With r²SCAN, we obtain for Mn6Ga5 in P63/mmc a Mn 3d electron count per atom (filled states) of 5.7, a band center ε_3d − EF of occupied Mn states of -2.82 eV, a Ga 4s electron count per atom (filled states) of 1.3, a band center ε_4s − EF of occupied Ga states of -6.80 eV, a Ga 4p electron count per atom (filled states) of 2.5 and a band center ε_4p − EF of occupied Ga states of -3.44 eV.
With r²SCAN, we obtain for Ge2PdRhSr in I-4m2 a Ge 4p electron count per atom (filled states) of 3.0 and a band center ε_4p − EF of occupied Ge states of -3.35 eV.
With r2SCAN+rVV10, we obtain for C2H12CuN8O8 in C2/c a N 2p electron count per atom (filled states) of 3.1, a centre of gravity of the occupied N 2p states with respect to the top of the valence band of -6.93 eV, a H 1s electron count per atom (filled states) of 0.4 and a centre of gravity of the occupied H 1s states with respect to the top of the valence band of -7.42 eV.
With r2SCAN+rVV10, we obtain for AsCl6KTl2 in R-3 a K 3p electron count per atom (filled states) of 6.0, a centre of gravity of the occupied K 3p states with respect to the top of the valence band of -12.07 eV, a Tl 6s electron count per atom (filled states) of 2.0, a centre of gravity of the occupied Tl 6s states with respect to the top of the valence band of -3.18 eV, a Tl 6p electron count per atom (filled states) of 0.7 and an As 4s electron count per atom (filled states) of 2.0.
With r2SCAN+rVV10, we obtain for Y4Bi2SbAs in P2/m an Y 4d electron count per atom (filled states) of 1.9, a Bi 6s electron count per atom (filled states) of 1.6, a band center ε_6s − EF of occupied Bi states of -10.72 eV, a Bi 6p electron count per atom (filled states) of 3.9, a band center ε_6p − EF of occupied Bi states of -2.14 eV and a Sb 5s electron count per atom (filled states) of 1.5.
Calculations on In5Sn2 in C2/m with r²SCAN yield an In 5s electron count per atom (filled states) of 1.3, a band center ε_5s − EF of occupied In states of -4.59 eV, an In 5p electron count per atom (filled states) of 1.7, a band center ε_5p − EF of occupied In states of -3.73 eV, a Sn 5s electron count per atom (filled states) of 1.6 and a band center ε_5s − EF of occupied Sn states of -6.56 eV.
Calculations on GaIn5Sn4 in P4/mmm with r²SCAN yield an In 5s electron count per atom (filled states) of 1.3, a band center ε_5s − EF of occupied In states of -4.55 eV, an In 5p electron count per atom (filled states) of 1.7, a band center ε_5p − EF of occupied In states of -3.96 eV, a Ga 4s electron count per atom (filled states) of 1.4 and a band center ε_4s − EF of occupied Ga states of -5.10 eV.
With r²SCAN, we obtain for BaVO3Cl in Pnma a Ba 5p electron count per atom (filled states) of 6.0, a centre of gravity of the occupied Ba 5p states with respect to the top of the valence band of -10.05 eV, a V 3d electron count per atom (filled states) of 2.9, a centre of gravity of the occupied V 3d states with respect to the top of the valence band of -3.44 eV, an O 2p electron count per atom (filled states) of 4.8 and a centre of gravity of the occupied O 2p states with respect to the top of the valence band of -2.36 eV.
Calculations on Fe3NiSb12 in R-3 with r²SCAN yield a Fe 3d electron count per atom (filled states) of 7.0, a band center ε_3d − EF of occupied Fe states of -1.58 eV, a Ni 3d electron count per atom (filled states) of 8.9, a band center ε_3d − EF of occupied Ni states of -2.33 eV, a Sb 5s electron count per atom (filled states) of 1.7 and a band center ε_5s − EF of occupied Sb states of -9.15 eV.
Calculations on antiperovskite Fe3RhN in Pm-3m with r²SCAN yield a Fe 3d electron count per atom (filled states) of 6.5, a band center ε_3d − EF of occupied Fe states of -3.26 eV, a Rh 4d electron count per atom (filled states) of 8.5, a band center ε_4d − EF of occupied Rh states of -2.47 eV, a N 2p electron count per atom (filled states) of 4.4 and a band center ε_2p − EF of occupied N states of -6.64 eV.
Calculations on Ga2SeTe2 in Cc with r2SCAN+rVV10 yield a Ga 4s electron count per atom (filled states) of 1.1, a centre of gravity of the occupied Ga 4s states with respect to the top of the valence band of -7.41 eV, a Ga 4p electron count per atom (filled states) of 1.8, a Te 5s electron count per atom (filled states) of 1.7, a centre of gravity of the occupied Te 5s states with respect to the top of the valence band of -11.05 eV and a Te 5p electron count per atom (filled states) of 4.2.
With r²SCAN, we obtain for La2AgZn4In3 in P-4m2 a Zn 3d electron count per atom (filled states) of 10, a band center ε_3d − EF of occupied Zn states of -7.43 eV, an In 5s electron count per atom (filled states) of 1.4, a band center ε_5s − EF of occupied In states of -5.85 eV, an In 5p electron count per atom (filled states) of 2.9 and a band center ε_5p − EF of occupied In states of -2.30 eV.
Calculations on NNiSiY in P4/nmm with r²SCAN yield a N 2p electron count per atom (filled states) of 4.2 and a band center ε_2p − EF of occupied N states of -4.48 eV.
With r²SCAN, we obtain for NiSi2YZn in I-4m2 an Y 4d electron count per atom (filled states) of 2.4, a band center ε_4d − EF of occupied Y states of -3.01 eV, a Ni 3d electron count per atom (filled states) of 8.9, a band center ε_3d − EF of occupied Ni states of -2.15 eV, a Zn 3d electron count per atom (filled states) of 9.9 and a band center ε_3d − EF of occupied Zn states of -8.19 eV.
With r²SCAN, we obtain for N2PS3Sc6 in C2/m a S 3p electron count per atom (filled states) of 4.8 and a band center ε_3p − EF of occupied S states of -4.95 eV.
Calculations on CoCsHoSe3 in Cmcm with r2SCAN+rVV10 yield a Cs 5p electron count per atom (filled states) of 6.0, a centre of gravity of the occupied Cs 5p states with respect to the top of the valence band of -8.23 eV, a Ho 5d electron count per atom (filled states) of 1.9, a Co 3d electron count per atom (filled states) of 7.4, a centre of gravity of the occupied Co 3d states with respect to the top of the valence band of -2.48 eV and a Se 4p electron count per atom (filled states) of 4.8.
Calculations on AsRuV in P-62m with r²SCAN yield a V 3d electron count per atom (filled states) of 3.9, a band center ε_3d − EF of occupied V states of -1.71 eV, a Ru 4d electron count per atom (filled states) of 7.3, a band center ε_4d − EF of occupied Ru states of -2.77 eV, an As 4s electron count per atom (filled states) of 1.5 and a band center ε_4s − EF of occupied As states of -12.60 eV.
With r²SCAN, we obtain for Ti4NbIr5 in P4/mmm a Ti 3d electron count per atom (filled states) of 2.8, a band center ε_3d − EF of occupied Ti states of -2.98 eV, a Nb 4d electron count per atom (filled states) of 4.2, a band center ε_4d − EF of occupied Nb states of -2.67 eV, an Ir 5d electron count per atom (filled states) of 7.9 and a band center ε_5d − EF of occupied Ir states of -3.65 eV.
With r²SCAN, we obtain for Al2GaLaPt4 in R-3m a Ga 4s electron count per atom (filled states) of 1.1, a band center ε_4s − EF of occupied Ga states of -8.26 eV, a Ga 4p electron count per atom (filled states) of 2.2, a band center ε_4p − EF of occupied Ga states of -5.46 eV, an Al 3p electron count per atom (filled states) of 2.2 and a band center ε_3p − EF of occupied Al states of -4.02 eV.
Calculations on BaO12P2W2 in P21/c with r²SCAN yield an O 2p electron count per atom (filled states) of 4.9 and a centre of gravity of the occupied O 2p states with respect to the top of the valence band of -2.41 eV.
Calculations on C28H30N4O2S2 in P-1 with r2SCAN+rVV10 yield a N 2p electron count per atom (filled states) of 3.2, a centre of gravity of the occupied N 2p states with respect to the top of the valence band of -5.66 eV, a S 3p electron count per atom (filled states) of 4.3 and a centre of gravity of the occupied S 3p states with respect to the top of the valence band of -1.71 eV.
Calculations on C17H17NO2S in P-1 with r2SCAN+rVV10 yield a N 2p electron count per atom (filled states) of 3.4, a centre of gravity of the occupied N 2p states with respect to the top of the valence band of -5.61 eV, a S 3p electron count per atom (filled states) of 1.5 and a centre of gravity of the occupied S 3p states with respect to the top of the valence band of -7.51 eV.
With r²SCAN, we obtain for AlRu2Y6 in Immm an Y 4d electron count per atom (filled states) of 2.0, a band center ε_4d − EF of occupied Y states of -1.57 eV, a Ru 4d electron count per atom (filled states) of 7.6, a band center ε_4d − EF of occupied Ru states of -1.98 eV, an Al 3p electron count per atom (filled states) of 2.5 and a band center ε_3p − EF of occupied Al states of -1.65 eV.
Calculations on O4SbSc in I41md with r²SCAN yield a Sc 3d electron count per atom (filled states) of 1.1, a centre of gravity of the occupied Sc 3d states with respect to the top of the valence band of -2.87 eV, a Sb 5s electron count per atom (filled states) of 0.7, a centre of gravity of the occupied Sb 5s states with respect to the top of the valence band of -8.22 eV, a Sb 5p electron count per atom (filled states) of 1.1 and a centre of gravity of the occupied Sb 5p states with respect to the top of the valence band of -4.87 eV.